Computed values

Compound & Case & Functional & Result \\
\hline
polar orthorhombic (Pca21) HfO2 with Er on 6.25% of the cation sites and compensating vacancies on 1.56% of the O sites & (001) film at 0% biaxial strain, one quasi-random Hf30Er2O63 cell & r2SCAN+rVV10 & mean net Bader charge of Er 2.20 e; mean net Bader charge of Hf 2.73 e; mean net Bader charge of O -1.37 e \\
monoclinic (P21/c) Hf0.5Zr0.5O2 with Er on 6.25% of the cation sites and compensating vacancies on 1.56% of the O sites & clamped to the polar phase's (001) plane at 0% biaxial strain, in its own lowest orientation, one quasi-random Hf15Zr15Er2O63 cell & r2SCAN+rVV10 & mean net Bader charge of Er 2.20 e; mean net Bader charge of Hf 2.72 e; mean net Bader charge of Zr 2.68 e; mean net Bader charge of O -1.35 e \\
polar orthorhombic (Pca21) ZrO$_2$ with Er on 6.25% of the cation sites and compensating vacancies on 1.56% of the O sites & (111) film at +2% biaxial strain, one quasi-random Zr30Er2O63 cell & r2SCAN+rVV10 & mean net Bader charge of Er 2.21 e; mean net Bader charge of Zr 2.69 e; mean net Bader charge of O -1.35 e \\